transition-state theory on rev-vdW-DF2//r2SCAN+rVV10 gives the reaction H* + H* → H2(g) (recombinative desorption) at facing atoms of two dimer rows (Ge-H and Ge-H) on otherwise clean Si(001)-2×1 (2.36 nm² cell) (remark: r2SCAN+rVV10 missed its lab check on barriers; a bare dimer is flat rather than buckled in some state; a state with two lone dangling bonds may have a lower, spin-polarized form) a log10(k/s⁻¹) at 400 °C of 2.0, a log10(k/s⁻¹) at 600 °C of 4.7, a log10(k/s⁻¹) at 800 °C of 6.3 and a log10(k/s⁻¹) at 1000 °C of 7.5.
transition-state theory on HSE06-D3(BJ)//r2SCAN+rVV10 predicts that the reaction O-InMe2* + H2O + H2O → O-InMe(OH)* + CH4 + H2O (co-reactant's ligand exchange; following O-H* + InMe3 → O-InMe2* + CH4; the grafted In is bonded to one O and one OH of the surface) on α-cristobalite SiO2(101) with 4.9 single silanols per nm² (1.63 nm² cell) (remark: r2SCAN+rVV10 missed its lab check on barriers) has a log10(k/s⁻¹) from the adsorbed state at 100 °C of -1.4, a log10(k/s⁻¹) from the adsorbed state at 200 °C of 1.7, a log10(k/s⁻¹) from the adsorbed state at 300 °C of 3.6 and a log10(k/s⁻¹) from the adsorbed state at 400 °C of 5.0.
transition-state theory on r2SCAN+rVV10 gives the etch step (*Si)GeH(OH)2 → *SiH + Ge(OH)2(g) (Ge(OH)2 leaving) on Si(111):H with one H per top Si (1.15 nm² cell) (remark: this method missed its lab check on barriers) a log10(k/s⁻¹) for barrier crossing at 25 °C of -15.5, a log10(k/s⁻¹) for barrier crossing at 250 °C of -3.3 and a log10(k/s⁻¹) for barrier crossing at 600 °C of 3.2.
transition-state theory on r2SCAN+rVV10 gives the reaction AsH3(g) → AsH2* + H* (dissociative adsorption) at the two atoms of one dimer (bare Si and bare Si) on clean Si(001)-2×1 with a single As atom at the nearest non-bonded equivalent surface site (2.36 nm² cell) (remark: this method missed its lab check on barriers; a lower path may exist; the adsorbed state is at another site) a log10(k/s⁻¹) from the adsorbed state at 400 °C of 8.2, a log10(k/s⁻¹) from the adsorbed state at 600 °C of 9.2, a log10(k/s⁻¹) from the adsorbed state at 800 °C of 9.8 and a log10(k/s⁻¹) from the adsorbed state at 1000 °C of 10.3.
transition-state theory on rev-vdW-DF2//r2SCAN+rVV10 gives the etch step *IrCl3 + *Cl → IrCl4(g) (the Ir is an adatom, and takes Cl from the terrace) on Cl-covered Ir(111) (5.9 Cl atoms per nm² on the terrace) (1.02 nm² cell) (remark: not checked against measurements; the products lie above the transition state) a log10(k/s⁻¹) for barrier crossing at 25 °C of 4.4, a log10(k/s⁻¹) for barrier crossing at 250 °C of 8.0 and a log10(k/s⁻¹) for barrier crossing at 600 °C of 9.8.